methylated amorphous SiO2 with 2.8 Si-CH3/nm² and 1.4 OH/nm² (model of SiOCH), tricarbonyl(trimethylenemethane)ruthenium adsorbed on a full inhibitor layer of butyltrihydroxysilane (bound by Si(nBu)(OH)3 → SiC4H11O3* + H*; 2.8 per nm²), surface cell area 1.45 nm² by rev-vdW-DF2//r2SCAN+rVV10 (remark: not checked against measurements; one patch of a glass that a learned potential made; the slab may have a lower form) → molecular adsorption energy (negative if bound) -0.55 eV